Computed values

1. ZnMnSnF6 [P-31c]: r2SCAN+U average Bader volume per Zn atom 8.6 Å^3, average Bader volume per Mn atom 10.1 Å^3, average Bader volume per Sn atom 20.2 Å^3, average Bader volume per F atom 15.3 Å^3
2. In₂NCl₂ [C2/m]: r2SCAN+rVV10 average Bader volume per In atom 28.6 Å^3, average Bader volume per N atom 16.9 Å^3, average Bader volume per Cl atom 30.8 Å^3
3. Be₂Si₂AsP₃ [C2]: DFT-r2SCAN average Bader volume per Be atom 2.4 Å^3, average Bader volume per Si atom 9.4 Å^3, average Bader volume per As atom 29.0 Å^3, average Bader volume per P atom 28.4 Å^3
4. C₉H₈ClNO₃ [P1̄]: r2SCAN+rVV10 average Bader volume per C atom 9.4 Å^3, average Bader volume per H atom 6.1 Å^3, average Bader volume per O atom 15.5 Å^3, average Bader volume per N atom 14.7 Å^3, average Bader volume per Cl atom 28.5 Å^3
5. Ba₂InGa₂ [C2/c]: DFT-r2SCAN average Bader volume per Ba atom 30.4 Å^3, average Bader volume per In atom 37.7 Å^3, average Bader volume per Ga atom 31.0 Å^3
6. CeCo₁₂B₆ [R3̄m]: DFT-r2SCAN average Bader volume per Ce atom 18.3 Å^3, average Bader volume per Co atom 10.2 Å^3, average Bader volume per B atom 7.7 Å^3
7. Ba2CaPtO6 [Fm-3m]: DFT-r2SCAN average Bader volume per Ba atom 22.9 Å^3, average Bader volume per Ca atom 10.5 Å^3, average Bader volume per Pt atom 10.8 Å^3, average Bader volume per O atom 13.3 Å^3
8. V₂IrSi [Immm]: DFT-r2SCAN average Bader volume per V atom 10.0 Å^3, average Bader volume per Ir atom 19.4 Å^3, average Bader volume per Si atom 11.9 Å^3
9. CrTiV₂O₁₀ [P4̄m2]: r2SCAN+rVV10 average Bader volume per Cr atom 7.0 Å^3, average Bader volume per Ti atom 8.4 Å^3, average Bader volume per V atom 6.6 Å^3, average Bader volume per O atom 14.8 Å^3
10. Y₆RuPd₅ [Cmmm]: DFT-r2SCAN average Bader volume per Y atom 15.3 Å^3, average Bader volume per Ru atom 27.8 Å^3, average Bader volume per Pd atom 26.6 Å^3
11. HfFeRuGa [I4̄m2]: DFT-r2SCAN average Bader volume per Hf atom 12.7 Å^3, average Bader volume per Fe atom 13.6 Å^3, average Bader volume per Ru atom 19.0 Å^3, average Bader volume per Ga atom 13.6 Å^3
12. Ba₃Fe₂TiO₉ [P6₃mc]: r2SCAN+U average Bader volume per Ba atom 21.2 Å^3, average Bader volume per Fe atom 7.0 Å^3, average Bader volume per Ti atom 6.8 Å^3, average Bader volume per O atom 12.4 Å^3
13. AlSnS₂ [R3̄m]: DFT-r2SCAN average Bader volume per Al atom 4.4 Å^3, average Bader volume per Sn atom 28.6 Å^3, average Bader volume per S atom 25.8 Å^3
14. C2H5LiS [P21/c]: r2SCAN+rVV10 average Bader volume per Li atom 3.5 Å^3, average Bader volume per C atom 13.3 Å^3, average Bader volume per H atom 7.6 Å^3, average Bader volume per S atom 25.6 Å^3
15. Zr₆CBr₁₂ [R3̄]: r2SCAN+rVV10 average Bader volume per Zr atom 14.4 Å^3, average Bader volume per C atom 15.1 Å^3, average Bader volume per Br atom 33.0 Å^3
16. Ca₂GeN₂ [Cmce]: DFT-r2SCAN average Bader volume per Ca atom 12.5 Å^3, average Bader volume per Ge atom 18.5 Å^3, average Bader volume per N atom 17.5 Å^3
17. LaAgOS [P4/nmm]: DFT-r2SCAN average Bader volume per Ag atom 18.3 Å^3, average Bader volume per La atom 19.5 Å^3, average Bader volume per O atom 13.1 Å^3, average Bader volume per S atom 24.5 Å^3
18. C₁₆H₂₄Cl₄CuN₂ [C2]: r2SCAN+rVV10 average Bader volume per N atom 12.4 Å^3, average Bader volume per H atom 5.7 Å^3, average Bader volume per Cu atom 14.1 Å^3, average Bader volume per C atom 10.8 Å^3, average Bader volume per Cl atom 32.5 Å^3
19. Fe₃Pt₅ [Ibam]: DFT-r2SCAN average Bader volume per Fe atom 9.8 Å^3, average Bader volume per Pt atom 17.2 Å^3
20. LaHfNbN₃ [P2₁/m]: DFT-r2SCAN average Bader volume per La atom 17.7 Å^3, average Bader volume per Hf atom 11.6 Å^3, average Bader volume per Nb atom 13.1 Å^3, average Bader volume per N atom 12.4 Å^3
21. LaRuRhGa₂ [I4̄m2]: DFT-r2SCAN average Bader volume per La atom 21.2 Å^3, average Bader volume per Ru atom 20.6 Å^3, average Bader volume per Rh atom 20.3 Å^3, average Bader volume per Ga atom 15.9 Å^3
22. TaCoPd [C2/m]: DFT-r2SCAN average Bader volume per Ta atom 13.5 Å^3, average Bader volume per Co atom 12.8 Å^3, average Bader volume per Pd atom 17.2 Å^3
23. Hf₃Fe₂Zn₃ [P6̄2m]: DFT-r2SCAN average Bader volume per Hf atom 15.0 Å^3, average Bader volume per Fe atom 16.8 Å^3, average Bader volume per Zn atom 17.9 Å^3
24. LaMgNiCd [Cmc2₁]: DFT-r2SCAN average Bader volume per La atom 24.8 Å^3, average Bader volume per Mg atom 8.4 Å^3, average Bader volume per Ni atom 24.3 Å^3, average Bader volume per Cd atom 29.6 Å^3
25. ScRhSn₄ [I4/mcm]: DFT-r2SCAN average Bader volume per Sc atom 12.6 Å^3, average Bader volume per Rh atom 20.1 Å^3, average Bader volume per Sn atom 25.9 Å^3
26. MgCo2Cl6 [C2/m]: r2SCAN+U+rVV10 average Bader volume per Mg atom 5.5 Å^3, average Bader volume per Co atom 12.7 Å^3, average Bader volume per Cl atom 29.6 Å^3
27. yttrium digermanate [C2/m]: DFT-r2SCAN average Bader volume per Y atom 13.2 Å^3, average Bader volume per Ge atom 7.5 Å^3, average Bader volume per O atom 16.2 Å^3
28. Ba3Ge2Sb2 [Immm]: r2SCAN+rVV10 average Bader volume per Ba atom 30.9 Å^3, average Bader volume per Ge atom 30.1 Å^3, average Bader volume per Sb atom 46.0 Å^3
29. HfTiInN [P3̄m1]: DFT-r2SCAN average Bader volume per Hf atom 14.6 Å^3, average Bader volume per Ti atom 10.5 Å^3, average Bader volume per In atom 25.2 Å^3, average Bader volume per N atom 12.0 Å^3
30. Na4MgU3N8 [R-3m]: DFT-r2SCAN average Bader volume per Na atom 8.8 Å^3, average Bader volume per Mg atom 5.7 Å^3, average Bader volume per U atom 15.6 Å^3, average Bader volume per N atom 17.3 Å^3
31. La₂In₂Sn [C2/m]: DFT-r2SCAN average Bader volume per La atom 26.7 Å^3, average Bader volume per In atom 33.1 Å^3, average Bader volume per Sn atom 34.8 Å^3
32. Y₂Pd₄Ga₃Ge [P4̄m2]: DFT-r2SCAN average Bader volume per Y atom 16.1 Å^3, average Bader volume per Pd atom 21.4 Å^3, average Bader volume per Ga atom 15.8 Å^3, average Bader volume per Ge atom 17.7 Å^3